DFT results

BaHgO2 (R-3m), ε_[1-100] = +0.8%, uniaxial
functional: DFT (PBE)
remark: doubtful
m_h* (harmonic average over directions): 1.418 m0

K2CdF2Cl2 (I4/mmm)
functional: rVV10
m_h* (harmonic average over directions): 0.737 m0

antifluorite Na2O, shear strain of +3% between the [001] and [110] directions
functional: optB88-vdW
remark: doubtful
m_h* (harmonic average over directions): 1.311 m0

InF, sheet
functional: vdW-DF-cx
m_h* (harmonic average over directions): 0.995 m0

BiSbAs2O8 (Pm)
functional: rVV10
m_h* (harmonic average over directions): 0.963 m0
G_Hill: 26.50 GPa
polycrystalline Young's modulus (Hill): 67.02 GPa
ν_VRH: 0.265
longitudinal sound speed in the polycrystalline material: 3.850 km/s

BaCaSn2O6 (P4/mmm)
functional: DFT (r2SCAN)
remark: doubtful: two programs disagree under PBEsol
m_h* (harmonic average over directions): 1.122 m0

TlScSe2 (R-3m)
functional: DFT (r2SCAN)
m_h* (harmonic average over directions): 0.258 m0
melting point: 1365 K

MgCd2Se3 (P21), -1% uniaxial strain along [010]
functional: mBJ
m_h* (harmonic average over directions): 0.563 m0

Li2Be2GeS (P4mm)
functional: mBJ
m_h* (harmonic average over directions): 0.489 m0

tetragonal LaVO4 (I41/amd), +3% biaxial strain in the (100) plane, other dimensions held
functional: DFT-LDA
remark: doubtful
m_h* (harmonic average over directions): 1.488 m0

In2GaAl3N6 (Cm), shear strain of +1.5% between the [100] and [010] directions
functional: PBE+D3
remark: doubtful
m_h* (harmonic average over directions): 1.127 m0

Zr2HfO6 (P-3m1)
functional: AM05
m_h* (harmonic average over directions): 0.708 m0

Sc3Y2Al3N8 (Cm), on the lattice of Sc3In2Al3N8
functional: DFT (PBE)
m_h* (harmonic average over directions): 0.468 m0

SiO2 (I4/mmm), P = 3 GPa
functional: DFT (PBEsol)
remark: doubtful
m_h* (harmonic average over directions): 2.016 m0

Al4TeSeS2 (R3m)
functional: PBE+D3(BJ)
m_h* (harmonic average over directions): 0.303 m0

CSi2O6 (C2)
functional: mBJ
m_h* (harmonic average over directions): 3.266 m0